Computed values

Task: estimate the HSE06 on r²SCAN geometries result for hexagonal GaN (P63mc) in which Se substitutes for 2.08% of the N (dopant concentration 9.2×10²⁰ cm⁻³) (periodic array of neutral dopants, at the undoped r2SCAN lattice, no spin-orbit coupling) (remark: this method missed its lab check).
Answer: calculated change in the band gap (undoped host with as many electrons in jellium) -0.102 eV, rise of the absorption edge (undoped host with as many electrons in jellium) 1.250 eV, optical effective mass (undoped host with as many electrons in jellium) 0.399 m_e and unscreened plasma energy (undoped host with as many electrons in jellium) 1.78 eV

Q: What does HSE06 on r²SCAN geometries give for In2O3 (Ia-3) with H on 4.17% of the O sites (1.9×10²¹ cm⁻³) (periodic array of neutral dopants, at the undoped r2SCAN lattice, no spin-orbit coupling) (remark: this method missed its lab check)?
A: The calculated change in the band gap (undoped host with as many electrons in jellium) is -0.203 eV, the rise of the absorption edge (undoped host with as many electrons in jellium) is 1.597 eV, the optical effective mass (undoped host with as many electrons in jellium) is 0.428 m_e and the unscreened plasma energy (undoped host with as many electrons in jellium) is 2.48 eV.

Task: estimate the HSE06 on r²SCAN geometries result for 4H-SiC (P63mc) doped with phosphorus to 1.3×10²¹ cm⁻³ (2.78% of the silicon sites) (periodic array of neutral dopants, site beside 4 C (quasi-cubic), at the undoped r2SCAN lattice, site symmetry 3m, no spin-orbit coupling) (remark: this method missed its lab check; another form is close in energy, and other methods may prefer it).
Answer: calculated change in the band gap (undoped host with as many electrons in jellium) -0.046 eV, optical effective mass (undoped host with as many electrons in jellium) 0.427 m_e and unscreened plasma energy (undoped host with as many electrons in jellium) 2.08 eV

Q: What does r²SCAN on r²SCAN+rVV10 geometries give for P-doped 2H-WS2 (P63/mmc) with 1.56% of S sites substituted (5.7×10²⁰ cm⁻³) (bulk layered crystal, periodic array of neutral dopants, at the undoped r2SCAN+rVV10 lattice, no spin-orbit coupling) (remark: the same calculation in HSE06 missed its lab check)?
A: The calculated change in the band gap (undoped host with as many holes in jellium) is 0.007 eV, the optical effective mass (undoped host with as many holes in jellium) is 0.767 m_e and the unscreened plasma energy (undoped host with as many holes in jellium) is 1.02 eV.

Q: What does HSE06 on r²SCAN geometries give for GaN:Mg (P63mc, [Mg] = 2.7×10²¹ cm⁻³, 6.25% of Ga sites) (periodic array of neutral dopants, at the undoped r2SCAN lattice, no spin-orbit coupling) (remark: this method missed its lab check)?
A: The calculated change in the band gap (undoped host with as many holes in jellium) is -0.048 eV, the rise of the absorption edge (undoped host with as many holes in jellium) is 0.483 eV, the optical effective mass (undoped host with as many holes in jellium) is 1.26 m_e and the unscreened plasma energy (undoped host with as many holes in jellium) is 1.74 eV.

Task: estimate the TASK on r²SCAN geometries result for InP (F-43m) at a substitutional Te doping level of 7.3×10²⁰ cm⁻³ (P-site dopant fraction x = 3.7%) (periodic array of neutral dopants, at the undoped r2SCAN+rVV10 lattice, no spin-orbit coupling) (remark: the same calculation in HSE06 missed its lab check).
Answer: calculated change in the band gap (undoped host with as many electrons in jellium) -0.026 eV

Q: What does TASK on r²SCAN geometries give for Bi-substituted Si3Ge (P-4m2, 12.5% of the Ge sublattice, dopant concentration 1.5×10²¹ cm⁻³) (ordered alloy, periodic array of neutral dopants, at the undoped r2SCAN lattice, no spin-orbit coupling) (remark: the same calculation in HSE06 missed its lab check)?
A: The calculated change in the band gap (undoped host with as many electrons in jellium) is -0.044 eV.

Task: estimate the r²SCAN result for heavily doped InGaZnO4 (R3m) in which 3.1×10²¹ tantalum atoms per cm³ replace 25% of the zinc atoms (crystal with Ga and Zn in separate layers, periodic array of neutral dopants, at the undoped r2SCAN lattice, site symmetry m, no spin-orbit coupling) (remark: the same calculation in HSE06 missed its lab check; another form is close in energy, and other methods may prefer it).
Answer: calculated change in the band gap (undoped host with as many electrons in jellium) -0.028 eV, rise of the absorption edge (undoped host with as many electrons in jellium) 2.698 eV, optical effective mass (undoped host with as many electrons in jellium) 0.786 m_e and unscreened plasma energy (undoped host with as many electrons in jellium) 3.28 eV

Task: estimate the r²SCAN result for heavily Te-doped Si3Ge (P-4m2) with 2.08% substitution on the Ge sublattice (2.5×10²⁰ cm⁻³) (ordered alloy, periodic array of neutral dopants, at the undoped r2SCAN lattice, no spin-orbit coupling) (remark: the same calculation in HSE06 missed its lab check).
Answer: calculated change in the band gap (undoped host with as many electrons in jellium) 0.000 eV

Task: estimate the TASK on r²SCAN+rVV10 geometries result for As-doped 2H-WSe2 (P63/mmc) with 1.56% of Se sites substituted (5.0×10²⁰ cm⁻³) (bulk layered crystal, periodic array of neutral dopants, at the undoped r2SCAN+rVV10 lattice, no spin-orbit coupling) (remark: the same calculation in HSE06 missed its lab check).
Answer: calculated change in the band gap (undoped host with as many holes in jellium) 0.003 eV

Q: What does TASK on r²SCAN geometries give for Ge (Fd-3m) substitutionally doped with 1.4×10²¹ cm⁻³ Al (3.12 at.%) (periodic array of neutral dopants, at the undoped r2SCAN lattice, no spin-orbit coupling, conduction band edge taken at L) (remark: the same calculation in HSE06 missed its lab check; the band edge that is followed isn't the host's outermost in this method)?
A: The calculated change in the band gap (undoped host with as many holes in jellium) is 0.017 eV.

Q: What does TASK on r²SCAN+rVV10 geometries give for 2H-MoS2 (P63/mmc) with P on 6.25% of the S sites (2.3×10²¹ cm⁻³) (bulk layered crystal, periodic array of neutral dopants, at the undoped r2SCAN+rVV10 lattice, no spin-orbit coupling) (remark: the same calculation in HSE06 missed its lab check; the band edge that is followed isn't the host's outermost in this method)?
A: The calculated change in the band gap (undoped host with as many holes in jellium) is 0.017 eV.

Task: estimate the TASK on r²SCAN geometries result for InAs:Ge (F-43m, [Ge] = 1.1×10²¹ cm⁻³, 6.25% of the In sublattice) (periodic array of neutral dopants, at the undoped r2SCAN+rVV10 lattice, no spin-orbit coupling) (remark: the same calculation in HSE06 missed its lab check).
Answer: calculated change in the band gap (undoped host with as many electrons in jellium) -0.039 eV

Task: estimate the LAK on r²SCAN geometries result for As-doped 3C-SiC (F-43m, 7.6×10²⁰ cm⁻³, 1.56% of Si sites substituted) (periodic array of neutral dopants, at the undoped r2SCAN lattice, no spin-orbit coupling) (remark: the same calculation in HSE06 missed its lab check).
Answer: calculated change in the band gap (undoped host with as many electrons in jellium) -0.025 eV, optical effective mass (undoped host with as many electrons in jellium) 0.350 m_e and unscreened plasma energy (undoped host with as many electrons in jellium) 1.72 eV

Q: What does r²SCAN give for SiGe:B (F-43m, [B] = 1.5×10²¹ cm⁻³, 6.25% of the Ge sublattice) (ordered alloy, periodic array of neutral dopants, at the undoped r2SCAN lattice, no spin-orbit coupling) (remark: the same calculation in HSE06 missed its lab check)?
A: The calculated change in the band gap (undoped host with as many holes in jellium) is 0.032 eV, the optical effective mass (undoped host with as many holes in jellium) is 0.349 m_e and the unscreened plasma energy (undoped host with as many holes in jellium) is 2.41 eV.

Task: estimate the TASK on r²SCAN geometries result for GaAs (F-43m) at a substitutional Te doping level of 6.9×10²⁰ cm⁻³ (As-site dopant fraction x = 3.12%) (periodic array of neutral dopants, at the undoped r2SCAN lattice, no spin-orbit coupling) (remark: the same calculation in HSE06 missed its lab check).
Answer: calculated change in the band gap (undoped host with as many electrons in jellium) -0.015 eV

Q: What does HSE06 on r²SCAN geometries give for ZnO (P63mc) with In on 2.08% of the Zn sites (8.8×10²⁰ cm⁻³) (periodic array of neutral dopants, at the undoped r2SCAN lattice, no spin-orbit coupling) (remark: this method missed its lab check)?
A: The calculated change in the band gap (undoped host with as many electrons in jellium) is -0.105 eV, the rise of the absorption edge (undoped host with as many electrons in jellium) is 1.056 eV, the optical effective mass (undoped host with as many electrons in jellium) is 0.411 m_e and the unscreened plasma energy (undoped host with as many electrons in jellium) is 1.72 eV.

Task: estimate the r²SCAN on r²SCAN+rVV10 geometries result for 2H-MoTe2 (P63/mmc) with 12.5% of the Mo atoms replaced by Ta (1.6×10²¹ cm⁻³) (bulk layered crystal, periodic array of neutral dopants, at the undoped r2SCAN+rVV10 lattice, no spin-orbit coupling) (remark: the same calculation in HSE06 missed its lab check).
Answer: calculated change in the band gap (undoped host with as many holes in jellium) 0.011 eV

Q: What does HSE06 on r²SCAN geometries give for SiGe:Ga (F-43m, [Ga] = 1.5×10²¹ cm⁻³, 6.25% of the Ge sublattice) (ordered alloy, periodic array of neutral dopants, at the undoped r2SCAN lattice, no spin-orbit coupling) (remark: this method missed its lab check)?
A: The calculated change in the band gap (undoped host with as many holes in jellium) is 0.002 eV, the optical effective mass (undoped host with as many holes in jellium) is 0.348 m_e and the unscreened plasma energy (undoped host with as many holes in jellium) is 2.41 eV.

Task: estimate the r²SCAN result for SnO2:Sb (P42/mnm, 2.08% of Sn sites, [Sb] = 5.7×10²⁰ cm⁻³) (periodic array of neutral dopants, at the undoped r2SCAN lattice, no spin-orbit coupling) (remark: the same calculation in HSE06 missed its lab check).
Answer: calculated change in the band gap (undoped host with as many electrons in jellium) -0.003 eV, rise of the absorption edge (undoped host with as many electrons in jellium) 1.026 eV, optical effective mass (undoped host with as many electrons in jellium) 0.344 m_e and unscreened plasma energy (undoped host with as many electrons in jellium) 1.52 eV

Q: What does HSE06 on r²SCAN geometries give for 4H-SiC (P63mc) doped with arsenic to 1.0×10²¹ cm⁻³ (2.08% of the silicon sites) (periodic array of neutral dopants, site beside 4 C (quasi-cubic), at the undoped r2SCAN lattice, site symmetry 3m, no spin-orbit coupling) (remark: this method missed its lab check; another form is close in energy, and other methods may prefer it)?
A: The calculated change in the band gap (undoped host with as many electrons in jellium) is -0.034 eV, the optical effective mass (undoped host with as many electrons in jellium) is 0.416 m_e and the unscreened plasma energy (undoped host with as many electrons in jellium) is 1.83 eV.

Task: estimate the TASK on r²SCAN geometries result for GaAs (F-43m) at a substitutional Se doping level of 3.4×10²⁰ cm⁻³ (As-site dopant fraction x = 1.56%) (periodic array of neutral dopants, at the undoped r2SCAN lattice, no spin-orbit coupling) (remark: the same calculation in HSE06 missed its lab check).
Answer: calculated change in the band gap (undoped host with as many electrons in jellium) -0.006 eV

Q: What does r²SCAN give for SiGe (F-43m) at a substitutional Bi doping level of 3.7×10²⁰ cm⁻³ (Si-site dopant fraction x = 1.56%) (ordered alloy, periodic array of neutral dopants, at the undoped r2SCAN lattice, no spin-orbit coupling) (remark: the same calculation in HSE06 missed its lab check)?
A: The calculated change in the band gap (undoped host with as many electrons in jellium) is -0.004 eV, the optical effective mass (undoped host with as many electrons in jellium) is 0.333 m_e and the unscreened plasma energy (undoped host with as many electrons in jellium) is 1.23 eV.

Q: What does r²SCAN on r²SCAN+rVV10 geometries give for P-doped 2H-MoSe2 (P63/mmc) with 2.08% of Se sites substituted (6.7×10²⁰ cm⁻³) (bulk layered crystal, periodic array of neutral dopants, at the undoped r2SCAN+rVV10 lattice, no spin-orbit coupling) (remark: the same calculation in HSE06 missed its lab check)?
A: The calculated change in the band gap (undoped host with as many holes in jellium) is 0.009 eV.

Q: What does r²SCAN give for bismuth-doped germanium (Fd-3m) with a substitutional dopant concentration of 6.8×10²⁰ cm⁻³ (1.56 at.%) (periodic array of neutral dopants, at the undoped r2SCAN lattice, no spin-orbit coupling, conduction band edge taken at L) (remark: the same calculation in HSE06 missed its lab check; the band edge that is followed isn't the host's outermost in this method)?
A: The calculated change in the band gap (undoped host with as many electrons in jellium) is -0.007 eV.

Task: estimate the TASK on r²SCAN geometries result for Ge (Fd-3m) substitutionally doped with 1.4×10²¹ cm⁻³ Bi (3.12 at.%) (periodic array of neutral dopants, at the undoped r2SCAN lattice, no spin-orbit coupling, conduction band edge taken at L) (remark: the same calculation in HSE06 missed its lab check; the band edge that is followed isn't the host's outermost in this method).
Answer: calculated change in the band gap (undoped host with as many electrons in jellium) -0.023 eV

Task: estimate the LAK on r²SCAN geometries result for heavily In-doped Si3Ge (P-4m2) with 1.04% substitution on the Si sublattice (3.8×10²⁰ cm⁻³) (ordered alloy, periodic array of neutral dopants, site beside 2 Si and 2 Ge, at the undoped r2SCAN lattice, site symmetry mm2, no spin-orbit coupling) (remark: the same calculation in HSE06 missed its lab check; another form is close in energy, and other methods may prefer it).
Answer: calculated change in the band gap (undoped host with as many holes in jellium) 0.007 eV, optical effective mass (undoped host with as many holes in jellium) 0.340 m_e and unscreened plasma energy (undoped host with as many holes in jellium) 1.24 eV

Q: What does r²SCAN give for GaAs (F-43m) at a substitutional Cd doping level of 6.9×10²⁰ cm⁻³ (Ga-site dopant fraction x = 3.12%) (periodic array of neutral dopants, at the undoped r2SCAN lattice, no spin-orbit coupling) (remark: the same calculation in HSE06 missed its lab check)?
A: The calculated change in the band gap (undoped host with as many holes in jellium) is 0.006 eV, the rise of the absorption edge (undoped host with as many holes in jellium) is 0.422 eV, the optical effective mass (undoped host with as many holes in jellium) is 0.411 m_e and the unscreened plasma energy (undoped host with as many holes in jellium) is 1.52 eV.

Task: estimate the LAK on r²SCAN geometries result for InGaZnO4 (R3m) with Zr on 6.25% of the Zn sites (7.7×10²⁰ cm⁻³) (crystal with Ga and Zn in separate layers, periodic array of neutral dopants, at the undoped r2SCAN lattice, no spin-orbit coupling) (remark: the same calculation in HSE06 missed its lab check).
Answer: calculated change in the band gap (undoped host with as many electrons in jellium) 0.020 eV, rise of the absorption edge (undoped host with as many electrons in jellium) 1.433 eV, optical effective mass (undoped host with as many electrons in jellium) 0.496 m_e and unscreened plasma energy (undoped host with as many electrons in jellium) 2.06 eV

Task: estimate the HSE06 on r²SCAN geometries result for heavily doped InGaZnO4 (R3m) in which 3.1×10²¹ scandium atoms per cm³ replace 25% of the zinc atoms (crystal with Ga and Zn in separate layers, periodic array of neutral dopants, at the undoped r2SCAN lattice, no spin-orbit coupling) (remark: this method missed its lab check).
Answer: calculated change in the band gap (undoped host with as many electrons in jellium) -0.244 eV, rise of the absorption edge (undoped host with as many electrons in jellium) 1.878 eV, optical effective mass (undoped host with as many electrons in jellium) 0.610 m_e and unscreened plasma energy (undoped host with as many electrons in jellium) 2.63 eV

Task: estimate the LAK on r²SCAN geometries result for InP (F-43m) at a substitutional C doping level of 7.3×10²⁰ cm⁻³ (P-site dopant fraction x = 3.7%) (periodic array of neutral dopants, at the undoped r2SCAN+rVV10 lattice, no spin-orbit coupling) (remark: the same calculation in HSE06 missed its lab check).
Answer: calculated change in the band gap (undoped host with as many holes in jellium) 0.011 eV, rise of the absorption edge (undoped host with as many holes in jellium) 0.358 eV, optical effective mass (undoped host with as many holes in jellium) 0.558 m_e and unscreened plasma energy (undoped host with as many holes in jellium) 1.34 eV

Q: What does LAK on r²SCAN geometries give for InAs (F-43m) with C on 1.56% of the As sites (2.8×10²⁰ cm⁻³) (periodic array of neutral dopants, at the undoped r2SCAN+rVV10 lattice, no spin-orbit coupling) (remark: the same calculation in HSE06 missed its lab check)?
A: The calculated change in the band gap (undoped host with as many holes in jellium) is 0.002 eV, the rise of the absorption edge (undoped host with as many holes in jellium) is 0.242 eV, the optical effective mass (undoped host with as many holes in jellium) is 0.483 m_e and the unscreened plasma energy (undoped host with as many holes in jellium) is 0.890 eV.